Computed values

At the r2SCAN+D3(BJ) level, Cd1 S4 Zn3 in No. 25 (remark: doubtful: it includes the strain energy of another functional's geometry) shows a heat of formation of -0.95 eV per atom.
At the DFT (PBEsol) level, Ir1 Li1 O2 in No. 166 shows a C13 of 60.64 GPa, a C33 of 148.5 GPa, a C44 of 13.00 GPa and a Voigt-Reuss-Hill Poisson ratio ν_VRH of 0.378.